Formula  Symmetry  Functional  Stiffness matrix element C44 [GPa]  ν_H  v_L (polycrystal) [km/s]  Polycrystalline transverse sound velocity [km/s]  θ_D from elastic constants [K]
PtCdIn  No. 129  PET-OMat-S (machine-learned potential)  12.75  0.419  3.142  1.174  140.4
LaCsSe₂  No. 166  PET-OMat-S (machine-learned potential)  17.38  0.254  3.351  1.924  191.2